Computed values

zinc on the hafnium site near the interface of a-HfO₂ on a-InGa₃Zn₂O₈, 1.7 Å into the amorphous HfO2 from interface 1, at a site bonded to 6 O
functional: HSE06
remark: one site in one model; a metastable level; involves a charge at which the stack's own anions bond to each other; not converged with the cell's size; this method missed its lab check; includes rebonding
total mass-weighted displacement, 0/-1: 6.6 amu^½ Å

interstitial oxygen near the interface between amorphous Al₂O₃ and the underlying amorphous InGaZn₄O₇, 0.1 Å into the amorphous Al2O3 from interface 1, bonded to 2 O at charge +2, bonded to 2 Al + 3 Zn at charge -2
functional: HSE06
remark: one site in one model; includes a wider rearrangement of the stack; the defect moves or rebonds away from this site; not converged with the cell's size; this method missed its lab check; includes rebonding
total mass-weighted displacement, 0/-2: 12.7 amu^½ Å

zinc-blende ZnSe (#216), Cr(Zn) center, net spin 3 μB at charge +1 and 4 μB at charge 0
functional: r2SCAN
offset ΔQ of the potential energy curve minima for charge states +1 and 0: 3.07 amu^½ Å
maximum displacement of any atom between the q = +1 and q = 0 geometries: 0.16 angstrom

wurtzite AlN (P63mc), vacancy of Al next to a vacancy of N, net spin 1 μB at charge +1 and 0 μB at charge 0, in a metastable form at charge 0
functional: DD-r2SCAN
offset ΔQ of the potential energy curve minima for charge states +1 and 0: 1.23 amu^½ Å
maximum displacement of any atom between the q = +1 and q = 0 geometries: 0.12 angstrom

diamond cubic silicon (#227), N(Si)-B(Si) pair, net spin 0 μB at charge 0 and 1 μB at charge -1
functional: DD-r2SCAN
offset ΔQ of the potential energy curve minima for charge states 0 and -1: 0.73 amu^½ Å
maximum displacement of any atom between the q = 0 and q = -1 geometries: 0.08 angstrom

zinc-blende gallium phosphide, Pd(Ga) center, net spin 3 μB at charge 0 and 2 μB at charge -1
functional: HSE06
remark: the spin is unsure
offset ΔQ of the potential energy curve minima for charge states 0 and -1: 2.70 amu^½ Å
maximum displacement of any atom between the q = 0 and q = -1 geometries: 0.14 angstrom

beta-silicon nitride, Va(N)-Ti(Si) pair, on the N site with 3 Si neighbours at a mean 1.74 Å, net spin 1 μB at charge -2 and 2 μB at charge -3
functional: DD-r2SCAN
remark: the spin is unsure
offset ΔQ of the potential energy curve minima for charge states -2 and -3: 1.19 amu^½ Å
maximum displacement of any atom between the q = -2 and q = -3 geometries: 0.11 angstrom

β-silicon carbide, Siᵢ center, net spin 0 μB at charge +4 and 1 μB at charge +3
functional: r2SCAN
remark: depends on the cell's size
offset ΔQ of the potential energy curve minima for charge states +4 and +3: 0.32 amu^½ Å
maximum displacement of any atom between the q = +4 and q = +3 geometries: 0.02 angstrom

alpha-quartz silica, Kᵢ-C(O) pair, net spin 2 μB at charge +1 and 1 μB at charge 0, in a metastable form at charge 0
functional: HSE06
offset ΔQ of the potential energy curve minima for charge states +1 and 0: 2.78 amu^½ Å
maximum displacement of any atom between the q = +1 and q = 0 geometries: 0.21 angstrom

interstitial H near the interface of HfO2 on Ge(001), 5.3 Å into the Ge from interface 2, the lower (001) face of Ge against HfO2, bonded to 2 Ge at charge +1, bonded to 1 Ge at charge -1
functional: HSE06
remark: one site in one model; its depth differs with its charge; this method missed its lab check; includes rebonding
total mass-weighted displacement, +1/-1: 18.4 amu^½ Å

alpha-alumina, Hᵢ-Zn(Al) pair, net spin 1 μB at charge -1 and 0 μB at charge -2
functional: r2SCAN
remark: one charge is never the lowest (negative U); the pair isn't bound at some charges
offset ΔQ of the potential energy curve minima for charge states -1 and -2: 2.55 amu^½ Å
maximum displacement of any atom between the q = -1 and q = -2 geometries: 0.27 angstrom

monoclinic ZrO2 (P21/c), N on O's site, on the O site with 3 Zr neighbours at a mean 2.09 Å, net spin 0 μB at charge +3 and 1 μB at charge +2, in a metastable form at charge +3
functional: r2SCAN
remark: one charge is never the lowest (negative U); a lower electronic state was found
offset ΔQ of the potential energy curve minima for charge states +3 and +2: 2.25 amu^½ Å
maximum displacement of any atom between the q = +3 and q = +2 geometries: 0.21 angstrom

zinc-blende cadmium telluride, Hᵢ center, net spin 1 μB at charge 0 and 0 μB at charge -1
functional: HSE06
remark: one charge is never the lowest (negative U)
offset ΔQ of the potential energy curve minima for charge states 0 and -1: 17.60 amu^½ Å
maximum displacement of any atom between the q = 0 and q = -1 geometries: 2.52 angstrom

hydrogen interstitial (H_i) in the vicinity of the interface between HfO₂/SiO₂ and Si₀.₅Ge₀.₅(001) coherently strained to silicon, 1.3 Å into the amorphous SiO2 from interface 1, the upper (001) face of Si0.5Ge0.5 against SiO2, bonded to 1 Si at charge +1, bonded to 1 Si at charge -1
functional: HSE06
remark: one site in one model; one charge is only metastable; its rebonding leaves an atom further out short of a bond; not converged with the cell's size; this method missed its lab check; includes rebonding
total mass-weighted displacement, +1/-1: 18.7 amu^½ Å

ordered Hf₀.₅Zr₀.₅O₂ (#7), Au(Hf) center, net spin 0 μB at charge +1 and 1 μB at charge 0
functional: HSE06
offset ΔQ of the potential energy curve minima for charge states +1 and 0: 4.33 amu^½ Å
maximum displacement of any atom between the q = +1 and q = 0 geometries: 0.51 angstrom

wurtzite GaN (P63mc), In on Ga's site next to Zn on Ga's site, net spin 1 μB at charge 0 and 0 μB at charge -1
functional: HSE06
offset ΔQ of the potential energy curve minima for charge states 0 and -1: 1.33 amu^½ Å
maximum displacement of any atom between the q = 0 and q = -1 geometries: 0.10 angstrom